Simulation summary

Calculations on an F atom (bonded to C; F-C 1.33 Å; one of 3 alike) of intact adsorbed hexafluoroacetylacetone (enol) on bare amorphous InGaZnO4 (coverage 0.86 per nm²) with r2SCAN on r2SCAN+rVV10 geometries (remark: one small patch, and a learned potential made the glass; at best metastable, as a reacted form is lower; a bond of the surface opens) yield a ground-state q_Bader(F) of -0.66 e, a final-state partial charge on F from Bader analysis, including the charge of the core hole of 0.07 e, an adsorbate's uptake of Bader electrons in response to core ionisation (overstates the charge transfer) of 0.13 and a range of initial-state F 1s core-level shifts among like atoms (max − min) of 0.25 eV. Calculations on a surface F atom (bonded to 2 Hf; 0.6 Å below the surface's top heavy atom; one of 4 alike) of monoclinic HfO₂ with a fluorinated (001) face carrying bridging fluorine at an areal density of 7.6 nm⁻² with r2SCAN on r2SCAN+rVV10 geometries (remark: one of several forms of this termination; the surface is metastable, as it has a lower form) yield a ground-state q_Bader(F) of -0.76 e and a final-state partial charge on F from Bader analysis, including the charge of the core hole of 0.00 e. Calculations on a surface F atom (bonded to 2 Al; 0.2 Å above the adsorbate-free surface's top heavy atom) beside intact adsorbed SiF4 on Al₂O₃ (amorphous, 7.2 surface F per nm²) (0.90 nm⁻² coverage) with r2SCAN on r2SCAN+rVV10 geometries (remark: one small patch, and a learned potential made the glass; the surface is metastable, as it has a lower form; at best metastable, as a reacted form is lower; a bond of the surface opens) yield a ground-state q_Bader(F) of -0.87 e and a final-state partial charge on F from Bader analysis, including the charge of the core hole of -0.03 e. Calculations on an F atom (in CF2; bonded to C; one of 2 alike) of reacted CF2 (turned into CHF2O (with OH from the slab, on Si)) on α-quartz SiO₂(0001) with a geminal silanol surface concentration of 9.7 × 10¹⁴ cm⁻² (0.70 nm⁻² coverage) with r2SCAN on r2SCAN+rVV10 geometries (remark: other products may be lower) yield a ground-state q_Bader(F) of -0.67 e, a final-state partial charge on F from Bader analysis, including the charge of the core hole of 0.06 e, an adsorbate's uptake of Bader electrons in response to core ionisation (overstates the charge transfer) of 0.26 and a range of initial-state F 1s core-level shifts among like atoms (max − min) of 0.13 eV. With r2SCAN on r2SCAN+rVV10 geometries, we obtain for a surface F atom (bonded to 2 Al; 0.5 Å below the surface's top heavy atom; one of 6 alike) of AlN(0001), with three F for every four top Al atoms (remark: the slab has an unscreened polarization field) a ground-state q_Bader(F) of -0.90 e and a final-state partial charge on F from Bader analysis, including the charge of the core hole of -0.07 e. With r2SCAN, we obtain for F on S's site at the I2 stacking fault on (0001) in CdS (P63mc) (charge +1) a fluorine Bader net charge at the nearest site to the fault plane of -0.80 e, a d_min(F–X) at the site nearest the fault plane, X = any neighboring atom of 2.379 Å, a fluorine Bader net charge away from the fault (bulk-like site) of -0.80 e and a shortest bond length of F in the bulk-like region away from the fault of 2.367 Å. With r2SCAN, we obtain for interstitial F in WN (Pm-3m) (most stable site, F takes a site of N and pushes that atom out, F next to 4 W and 1 N, host N displaced off the lattice sites) a q_Bader(F) of -0.80 e and a fluorine atomic volume V from Bader partitioning of 9.5 Å^3. Calculations on an F atom (bonded to Ga of the surface) of reacted HF (split into F (on Ga) and H (on N)) on bare GaN(10-10) (coverage 1.01 per nm²) with r2SCAN on r2SCAN+rVV10 geometries (remark: other products may be lower) yield a ground-state q_Bader(F) of -0.75 e, a final-state partial charge on F from Bader analysis, including the charge of the core hole of 0.02 e and an adsorbate's uptake of Bader electrons in response to core ionisation (overstates the charge transfer) of 0.23.